r²SCAN molecular dynamics predicts that the recoil ejection of Al from the surface of OH-covered α-Al2O3(0001), 15.3 bridging OH per nm² (one trajectory with 8.111 eV imparted along the outward normal to Al lying 1.76 Å below the uppermost atom and held to the surface by 6 Al-O bonds, 1.37 nm² surface cell at 0 K) (remark: may be off, as the trajectory didn't conserve energy well) has a polar emission angle of Al(OH)3 on clearing the surface of 15 °, a lateral kinetic energy of Al(OH)3 as it clears the surface of 0.04 eV, an E_kin (rot. + vib.) of the outgoing Al(OH)3 as it escapes the surface of 0.68 eV, an E_k(slab) when the Al(OH)3 gets clear of the surface of 1.71 eV and a maximum slab-atom displacement d_max as the Al(OH)3 clears the surface of 1.27 Å.